Computed values

| formula | system | functional | result |
|---|---|---|---|
| c-[C(CH2CH3)(O)CHCCHCHCH]* → CH3CH2C(O)CHCCHCHCH* on Ru(0001) | - | harmonic transition-state theory on RPBE//rev-vdW-DF2 | log10(k_f/s⁻¹) at 200 °C 3.9; log10(k_f/s⁻¹) at 300 °C 5.5; log10(k_f/s⁻¹) at 400 °C 6.7; lg(k_rev/s⁻¹) at 300 °C -0.6 |
| gas-phase oxidative addition Rh(C2H4)2(acac) + SiH4 → RhH(C2H4)2(SiH3)(acac) | acac: acetylacetonate | ωB97M-V//ωB97X-D3(BJ) | quantum tunnelling correction factor at 100 °C from the Eckart model for the highest transition state 1; quantum tunnelling correction factor at 200 °C from the Eckart model for the highest transition state 1; quantum tunnelling correction factor at 300 °C from the Eckart model for the highest transition state 1; quantum tunnelling correction factor at 400 °C from the Eckart model for the highest transition state 1 |